DFT results

tetragonal (P42/nmc) Hf0.5Zr0.5O2 with Zn on 3.12% of the cation sites and compensating vacancies on 1.56% of the O sites, clamped to the polar phase's (111) plane at +2% biaxial strain, in its own lowest orientation, one quasi-random Zr16Hf15ZnO63 cell
functional: r2SCAN+rVV10
remark: the tetragonal cell is distorted, and is tetragonal only on average
mean BEC of Zn: 2.32 e
mean BEC of Hf: 5.21 e
mean BEC of Zr: 5.32 e
mean BEC of O: -2.63 e